Computed values

r²SCAN+U gives cubic MgCoMo4O8 (space group F-43m, No. 216) a bulk modulus of 163 GPa.
r²SCAN+U gives trigonal KFe(SeO3)2 (space group P-3m1, No. 164) a bulk modulus of 49 GPa.
r²SCAN+rVV10 gives KLaCd2Te2S2 (space group P-3m1) a bulk modulus of 39 GPa.
DFT (r2SCAN) predicts that ScMgZr2Tc8 (space group P3m1) has a bulk modulus of 210 GPa.
r²SCAN+rVV10 predicts that tetragonal KTlIn2Te4 (space group I422, No. 97) has a bulk modulus of 25 GPa.
r²SCAN+rVV10 predicts that Ni9In7Se4 (space group R-3m) has a bulk modulus of 98 GPa.
DFT (r2SCAN) predicts that monoclinic Sr4PbO5 (space group C2/m, No. 12) has a bulk modulus of 95 GPa.
DFT (PBEsol) gives cubic Sr8Ni7H24 (space group Pm-3m, No. 221) a bulk modulus of 74 GPa.
r²SCAN+U predicts that tetragonal Cu2BeO2 (space group I4/mmm, No. 139) has a bulk modulus of 106 GPa.
DFT (r2SCAN) predicts that cubic TlInSe2 (space group Fd-3m, No. 227) has a bulk modulus of 49 GPa.
DFT (r2SCAN) predicts that orthorhombic MgSnSbAs (space group I212121, No. 24) has a bulk modulus of 46 GPa.
r²SCAN+U predicts that monoclinic K2Mn3Fe2O10 (space group C2/m, No. 12) has a bulk modulus of 74 GPa.
DFT (PBEsol) gives HfAu4 (space group I4/m) a bulk modulus of 177 GPa.
DFT (PBEsol) gives rhombohedral Ca2Y3N4 (space group R-3m, No. 166) a bulk modulus of 79 GPa.
DFT (r2SCAN) predicts that Cu2GaAlSe4 (space group I-42m) has a bulk modulus of 72 GPa.
DFT (r2SCAN) predicts that cubic GeSi4S6 (space group F-43m, No. 216) has a bulk modulus of 38 GPa.